Computed values

monoclinic PdPtTi2Si4 (space group No. 6), biaxially strained by -2.4% in the (100) plane / WC / density of states within about 0.2 eV of the Fermi energy: 0.394 states/eV per atom / strain energy per atom: 9.871 meV per atom / ⟨σ_∥⟩ (tension positive): -3.846 GPa
rhombohedral YSc (space group No. 166), constrained to the CeY lattice / r2SCAN / density of states within about 0.2 eV of the Fermi energy: 1.925 states/eV per atom / average Fermi velocity: 2.540 10⁵ m/s
tetragonal Sn2In2Ag (space group No. 107), biaxially strained by -1.5% in the (001) plane / PBEsol / density of states within about 0.2 eV of the Fermi energy: 0.455 states/eV per atom
rock-salt GeC (space group Fm-3m) / revPBE (remark: doubtful) / density of states within about 0.2 eV of the Fermi energy: 0.431 states/eV per atom
WNbS2Se2, two-dimensional structure / PBEsol / density of states within about 0.2 eV of the Fermi energy: 0.417 states/eV per atom
rhombohedral Ti2CSi (space group No. 166) / r2SCAN / density of states within about 0.2 eV of the Fermi energy: 0.433 states/eV per atom / average Fermi velocity: 4.403 10⁵ m/s
MnCoAgSn (space group F-43m), -0.8% uniaxial strain along [111] / LDA / density of states within about 0.2 eV of the Fermi energy: 0.808 states/eV per atom / average Fermi velocity: 3.486 10⁵ m/s / spin polarisation of the electronic states near the Fermi level: -29.45 % / maximum atom-resolved spin moment: 3.256 Bohr magnetons / strain energy per atom: 0.445 meV per atom / uniaxial normal stress (compression negative): -1.173 GPa
trigonal MoNbS3Se (space group No. 156), under biaxial strain of +3.6% in the (0001) plane, other dimensions fixed / PBE+D3(BJ) / density of states within about 0.2 eV of the Fermi energy: 0.481 states/eV per atom / strain energy per atom: 33.50 meV per atom / ⟨σ_∥⟩ (tension positive): 7.766 GPa